DFT results

r²SCAN+rVV10 predicts that a C atom (in C12H15HfO; bonded to 3 H and C; one of 2 alike) of the adsorbed product of the step O-Hf(MeCp)2(OMe)* + H2O + H2O → O-Hf(MeCp)2(OH)* + MeOH + H2O (earlier: Hf(MeCp)2Me(OMe) binds at O-H and loses Me as CH4) on α-cristobalite SiO2(101) with 4.9 single silanols per nm² (coverage 0.61 per nm²) (remark: the product may have lower forms) has a d_C-H of 1.09 Å, a length of the C–C bond of 1.49 Å and a Δz above the uppermost heavy atom of the adsorbate-free surface of 2.7 Å.

HSE06 on r²SCAN geometries gives a Zn atom (bonded to 4 O; 3.62 Å from the defect) at an O vacancy (charge 0; the missing O was bonded to 1 In, 1 Ga and 1 Zn; nearest metals In at 1.4 Å, Ga at 1.4 Å, Zn at 2.6 Å, Zn at 3.4 Å and Zn at 3.5 Å) in low-density amorphous InGaZnO4 (5.24 g/cm³) (remark: such values missed their lab check; a learned potential made the glass) a ⁶⁷Zn NQCC (C_Q) of 38.6 MHz.

HSE06 on r²SCAN+rVV10 geometries predicts that a freestanding HfO2 membrane with (100) faces and 6 cation layers, derived from the monoclinic P21/c polymorph (1 O removed per 27 Å² of each surface, with 2 F added in place of each) (remark: not checked against measurements; the k-mesh can miss a band edge) has an energy from the valence band maximum to the vacuum level (average of both surfaces) of 9.97 eV, an electron affinity averaged over both surfaces of 4.13 eV and a calculated energy band gap (counting any surface states) of 5.8 eV.

harmonic transition-state theory on r²SCAN+rVV10//rev-vdW-DF2 gives the decomposition of surface-bound CH3CHCHCH2 to surface-bound CH2CHCHCH2 and hydrogen adatom on Ru(10-11) (remark: the same calculation in rev-vdW-DF2 missed its lab check on barriers) a log10(k_f/s⁻¹) at 200 °C of 11.0, a log10(k_f/s⁻¹) at 300 °C of 11.3, a log10(k_f/s⁻¹) at 400 °C of 11.6 and a log10 of the reverse reaction rate per site in s⁻¹ at unit coverages and 300 °C of 5.5.

transition-state theory on rev-vdW-DF2//r²SCAN+rVV10 predicts that the reaction Si2H6(g) → Si2H5* + H* (dissociative adsorption) at the two atoms of one dimer (bare Si and bare Si) on otherwise H-covered Si(001) with a (2×1) reconstruction (surface cell area 2.36 nm²) (remark: r2SCAN+rVV10 missed its lab check on barriers) has a lg(r/s⁻¹) per free surface site, gas → TS, 1 Torr, 400 °C of 2.8, a lg(r/s⁻¹) per free surface site, gas → TS, 1 Torr, 600 °C of 2.6, a lg(r/s⁻¹) per free surface site, gas → TS, 1 Torr, 800 °C of 2.5, a lg(r/s⁻¹) per free surface site, gas → TS, 1 Torr, 1000 °C of 2.4, a log10 of the rate constant in s⁻¹ from the adsorbed state at 400 °C of 10.9 and a log10 of the rate constant in s⁻¹ from the adsorbed state at 600 °C of 11.2.